Simulation summary

Formula & Symmetry & Case & Theory & Remark & Average volume per atom [Å³/atom] \\
\hline
Al$_{8}$Fe$_{4}$Hf & I4/mmm & under 5 GPa pressure & DFT (r2SCAN) & doubtful & 13.5 \\
B20 PtAl & P213 & -0.8% uniaxial strain along [001] & PBEsol+SOC & - & 14.4 \\
Hf2Zr3N4 & P-3m1 & - & PET-OMat-S (machine-learned potential) & - & 13.3 \\
Ag$_{6}$InV & P4/mmm & - & MACE-MPA-0 (machine-learned potential) & not the ground state & 18.2 \\